First-principles data

| Compound | Case | Theory | Remark | Result |
|---|---|---|---|---|
| AlN(10-10) with one NH2 on each surface Al atom and one H on each surface N atom | surface N atom (bonded to 2 H and Al, and to Al of the adsorbate; donating 2 H bonds to N; level with the adsorbate-free surface's top heavy atom; one of 2 alike) beside the adsorbed product of the step N-AlMe(OiPr)* + N2H4 → N-Al(OiPr)(NHNH2)* + CH4 (earlier: AlMe2(OiPr) monomer binds at N-H and loses Me as CH4), coverage 1.08 per nm² | HSE06 ΔSCF on r2SCAN+rVV10 geometries | its lab check passed, but had no case like this; the product may have lower forms | core-level N 1s binding energy (from the vacuum level of the adsorbate-free surface, calibrated to one measured line) 402.32 eV; core-level N 1s binding-energy shift (relative to the substrate's own line) 1.38 eV |
| bare (111) face of Cu2O | N atom (bonded to O of the surface) of reacted NF3 (split into NO (with O from the slab, with no bond to the surface) and 3 × F (on Cu)), coverage 0.81 per nm² | r2SCAN ΔSCF on r2SCAN+rVV10 geometries | its lab check passed, but had no case like this; another termination may be more stable; the surface is metastable, as it has a lower form; includes a rearrangement of the slab; other products may be lower; less sure, as electrons probably drifted into a level that the hole pulls down; functionals disagree widely | core-level N 1s binding energy (from the vacuum level of the adsorbate-free surface, calibrated to one measured line) 406.78 eV |
| trimethylsilylated α-cristobalite SiO2(101) (2.4 OSiMe3/nm², 2.4 OH/nm²) | N atom (in a molecule with no bond to the surface; bonded to 2 N; accepting an H bond from O) of intact adsorbed benzotriazole, coverage 0.61 per nm² | r2SCAN ΔSCF on r2SCAN+rVV10 geometries | its lab check passed, but had no case like this; one of several forms of this termination | core-level N 1s binding energy (from the vacuum level of the adsorbate-free surface, calibrated to one measured line) 405.57 eV |
| TiN(111)/o-Hf0.5Zr0.5O2/TiN(111) heterostructure with extra O at an areal density of 5.6 nm⁻² | N atom (bonded to 5 Ti at 2.05 to 2.16 Å and 1 La at 2.42 Å; bonded to the added La; 1.1 Å into the electrode from the electrode's outer plane that the polarization points towards) at La on Ti's site (0.3 Å outside the electrode's outer plane that the polarization points towards) in a stack | LAK ΔSCF on r2SCAN geometries | atoms' shifts narrowly missed their lab check; one small model of the interface; the oxide has a head-to-head domain wall | core-level N 1s binding energy (from the Fermi level, calibrated to one measured line) 397.03 eV; core-level N 1s binding-energy shift (relative to the mean line inside the electrode without the defect) 0.13 eV |
| hydroxyl-covered wurtzite-type ZnO(0001) bearing 5.6 bridge-bonded OH groups per square nanometer | N atom (bonded to 2 C and Hf, and to Zn of the surface) of intact adsorbed HfCp(NMe2)3, coverage 0.92 per nm² | PBEsol ΔSCF on r2SCAN+rVV10 geometries | its lab check passed, but had no case like this; the slab has an unscreened polarization field; partly dissociated, with a bond stretched by over 18%; the slab's own field lowers the top's lines by roughly 0.2 eV against the substrate's; a bond of the surface opens | core-level N 1s binding energy (from the vacuum level of the adsorbate-free surface, calibrated to one measured line) 401.24 eV |
| OH-terminated m-ZrO2(-111) (4.5 bridging OH nm⁻²) | N atom (bonded to 2 C and Si, and to Zr of the surface; one of 2 alike) of intact adsorbed SiH(NMe2)3, coverage 0.75 per nm² | HSE06 ΔSCF on r2SCAN+rVV10 geometries | its lab check passed, but had no case like this; a bond of the surface opens | core-level N 1s binding energy (from the vacuum level of the adsorbate-free surface, calibrated to one measured line) 403.98 eV |
| monoclinic ZrO2(010) between TiN(001) electrodes with 5.5 more O per nm² | N atom (bonded to 6 Ti at 2.09 to 2.14 Å; 3.1 Å from the defect's centre; 4.3 Å into the electrode from the electrode's outer plane) at an N vacancy (4.3 Å into the electrode from the electrode's outer plane) in a stack | PBEsol ΔSCF on r2SCAN geometries | atoms' shifts narrowly missed their lab check; one small model of the interface | core-level N 1s binding energy (from the Fermi level, calibrated to one measured line) 397.54 eV; core-level N 1s binding-energy shift (relative to the mean line inside the electrode without the defect) 0.14 eV; initial-state part of the N 1s shift (relative to the mean line inside the electrode without the defect) 0.11 eV; final-state (screening) part of the N 1s shift (relative to the mean line inside the electrode without the defect) 0.03 eV |
| amorphous HfO2 sandwiched between TiN(001) electrodes | N atom (bonded to 4 Ti at 2.05 to 2.12 Å and 1 Hf at 2.17 Å; 2.2 Å from the defect's centre; in the electrode's outer plane) at a Ti vacancy (in the electrode's outer plane) in a stack | r2SCAN ΔSCF | atoms' shifts narrowly missed their lab check; one small model of the interface; the stack has a lower, rebuilt form | core-level N 1s binding energy (from the Fermi level, calibrated to one measured line) 396.75 eV; core-level N 1s binding-energy shift (relative to the mean line inside the electrode without the defect) -0.38 eV |
| bare Pnma-NiSi(010) (shortest cell edge along b) | N atom (bonded to 2 C and Si, and to Si of the surface) of intact adsorbed SiH3(NMe2), coverage 0.89 per nm² | RPBE ΔSCF on r2SCAN+rVV10 geometries | its lab check passed, but had no case like this; the thin slab distorts; the surface is metastable, as it has a lower form | core-level N 1s binding energy (from the Fermi level, calibrated to one measured line) 400.07 eV |
| hydroxylated anatase TiO2(001), with 4.7 terminal OH per nm² | N atom (in C8H25N4Ti; bonded to 2 C and Ti; accepting an H bond from O; one of 3 alike) of reacted Ti(NMe2)4 (turned into C8H25N4Ti (with H from the slab, on O)), coverage 0.78 per nm² | r2SCAN ΔSCF on r2SCAN+rVV10 geometries | its lab check passed, but had no case like this; the real surface's full reconstruction is left out; other products may be lower | core-level N 1s binding energy (from the vacuum level of the adsorbate-free surface, calibrated to one measured line) 403.49 eV |
| TiN(111), with a full layer of O in the places of the next N, and H on one O in three | N atom (in C8H27HfN4; bonded to 2 C and Hf) of reacted Hf(NMe2)4 (turned into C8H27HfN4 (with H3 from the slab, on O)), coverage 0.62 per nm² | PBEsol ΔSCF on r2SCAN+rVV10 geometries | its lab check passed, but had no case like this; an idealized termination; other products may be lower; the hole is probably overscreened in this small cell; a charge-transfer final state, so the main line may lie higher | core-level N 1s binding energy (from the Fermi level, calibrated to one measured line) 399.66 eV; core-level N 1s binding-energy shift (relative to the substrate's own line) 2.23 eV |
| amorphous Al2O3 layer between (001)-oriented TaN electrodes with an additional 4.8 oxygen atoms per square nanometre | N atom (bonded to 6 Ta at 2.17 to 2.29 Å; bonded to the added Ta; in the electrode's outer plane) at Ta on Al's site (2.4 Å into the amorphous Al2O3 from the electrode's outer plane) in a stack | PBEsol ΔSCF on r2SCAN geometries | atoms' shifts narrowly missed their lab check; one small model of the interface; the stack has a lower, rebuilt form | core-level N 1s binding energy (from the Fermi level, calibrated to one measured line) 398.17 eV; core-level N 1s binding-energy shift (relative to the mean line inside the electrode without the defect) -0.26 eV; initial-state part of the N 1s shift (relative to the mean line inside the electrode without the defect) -0.26 eV; final-state (screening) part of the N 1s shift (relative to the mean line inside the electrode without the defect) 0.00 eV |
| clean Cu(100) | N atom (in NH2; bonded to 2 H, and to 2 Cu of the surface) of the adsorbed product of the step NH3 → NH2* + H* (NH3 dissociates at a bond to H), coverage 0.99 per nm² | PBEsol ΔSCF on r2SCAN+rVV10 geometries | the product may have lower forms | core-level N 1s binding energy (from the Fermi level, calibrated to one measured line) 397.67 eV |
| aminated m-HfO2(001) surface with bridging NH2 and bridging OH coverages of 3.8 and 3.8 nm⁻², respectively | N atom (in C8H25HfN4; bonded to 2 C and Hf; one of 3 alike) of reacted Hf(NMe2)4 (turned into C8H25HfN4 (with H from the slab, on N and O)), coverage 0.95 per nm² | r2SCAN ΔSCF on r2SCAN+rVV10 geometries | its lab check passed, but had no case like this; the surface is metastable, as it has a lower form; other products may be lower | core-level N 1s binding energy (from the vacuum level of the adsorbate-free surface, calibrated to one measured line) 402.06 eV |
| Ge(100)-2×1 surface saturated with H–Ge–Ge–OH dimers, all oriented the same way within a row | N atom (in C4H13N2Si; bonded to 2 C and Si) of the adsorbed product of the step O-H* + SiH(NMe2)3 → O-SiH(NMe2)2* + HNMe2, coverage 0.78 per nm² | PBEsol ΔSCF on r2SCAN+rVV10 geometries | its lab check passed, but had no case like this; the product may have lower forms | core-level N 1s binding energy (from the vacuum level of the adsorbate-free surface, calibrated to one measured line) 403.13 eV |
| GaN(10-10) with one NH2 on each surface Ga atom and one H on each surface N atom | N atom (in C6H18HfN3; bonded to 2 C and Hf; one of 3 alike) of the adsorbed product of the step N-H* + Hf(NMe2)4 → N-Hf(NMe2)3* + HNMe2, coverage 1.01 per nm² | PBEsol ΔSCF on r2SCAN+rVV10 geometries | its lab check passed, but had no case like this; the product may have lower forms | core-level N 1s binding energy (from the vacuum level of the adsorbate-free surface, calibrated to one measured line) 401.56 eV; core-level N 1s binding-energy shift (relative to the substrate's own line) 0.33 eV |
| (0001) surface of β-Si3N4 with OH and NH coverages of 6.0 and 6.0 nm⁻² | N atom (in C8H25N4Zr; bonded to H, 2 C and Zr) of reacted Zr(NMe2)4 (turned into C8H25N4Zr (with H from the slab, on O)), coverage 0.67 per nm² | r2SCAN ΔSCF on r2SCAN+rVV10 geometries | its lab check passed, but had no case like this; the surface is metastable, as it has a lower form; other products may be lower | core-level N 1s binding energy (from the vacuum level of the adsorbate-free surface, calibrated to one measured line) 405.84 eV; core-level N 1s binding-energy shift (relative to the substrate's own line) 3.02 eV; initial-state part of the N 1s shift (relative to the substrate's own line) 2.20 eV; final-state (screening) part of the N 1s shift (relative to the substrate's own line) 0.82 eV |
| OH-terminated amorphous Al2O3 (7.2 OH nm⁻²) | N atom (bonded to 2 C and Ta; one of 4 alike) of intact adsorbed Ta(NMe2)5, coverage 0.45 per nm² | PBEsol ΔSCF on r2SCAN+rVV10 geometries | its lab check passed, but had no case like this; one small patch, and a learned potential made the glass; the surface is metastable, as it has a lower form; partly dissociated, with a bond stretched by over 18%; at best metastable, as a reacted form is lower; a bond of the surface opens | core-level N 1s binding energy (from the vacuum level of the adsorbate-free surface, calibrated to one measured line) 402.55 eV |
| hydroxylated hexagonal La2O3(0001), with 10.0 OH per nm² | N atom (in C9H24N3Zr; bonded to 2 C and Zr; accepting an H bond from O; one of 3 alike) of the adsorbed product of the step O-H* + Zr(NEtMe)4 → O-Zr(NEtMe)3* + HNEtMe, coverage 0.83 per nm² | r2SCAN ΔSCF on r2SCAN+rVV10 geometries | its lab check passed, but had no case like this; one of several forms of this termination; the surface is metastable, as it has a lower form; the product may have lower forms; a little less sure, as it converged slowly | core-level N 1s binding energy (from the vacuum level of the adsorbate-free surface, calibrated to one measured line) 401.14 eV |
| Ir(111)-(2×2)-O (θ = 1/4, fcc sites) | N atom (in C4H12N2Si; bonded to 2 C and Si, and to Ir of the surface) of reacted SiH2(NMe2)2 (split into C4H12N2Si (on Ir and O), H (on O) and H (on Ir)), coverage 0.98 per nm² | PBEsol ΔSCF on r2SCAN+rVV10 geometries | its lab check passed, but had no case like this; other products may be lower | core-level N 1s binding energy (from the Fermi level, calibrated to one measured line) 399.01 eV |